Calculated properties

Formula  Space group  System  Theory  Result
orthorhombic NaIO3  Pnma, #62  V_Na (q = 0) defect, calculated in a cell of 40 atoms  HSE06  calculated largest Eg near the Fermi energy 2.519 eV; calculated energy gap between occupied and unoccupied states 2.383 eV; cell spin magnetic moment 1 μ_B; largest single-site spin moment (m_max) 0.467 μ_B
MgCd5S2Te4  Cm  neutral Mg interstitial, 24-atom cell  evGW0@PBEsol  calculated largest Eg near the Fermi energy 1.105 eV; calculated energy gap between occupied and unoccupied states 1.105 eV
Al6PAs5  C222  Sb substituting for As (site 1 of 3), 1 in 10  HSE06  calculated largest Eg near the Fermi energy 1.864 eV; calculated energy gap between occupied and unoccupied states 1.864 eV
trigonal GaBAs2  P3m1, #156  -  r2SCAN  calculated largest Eg near the Fermi energy 0.384 eV; calculated energy gap between occupied and unoccupied states 0.384 eV